DFT results

free-standing HfO2 slab (parent phase: polar orthorhombic Pca21, orientation: (010), cation layers: 3), polar axis along c, clean surfaces; HSE06 on r2SCAN+rVV10 geometries (remark: this method missed its lab check; it may have no barrier to the lower form; only metastable; the k-mesh can miss a band edge); ionisation energy (from the bulk band edge, face with the higher vacuum level): 8.87 eV; ionisation energy (from the bulk band edge, face with the lower vacuum level): 8.67 eV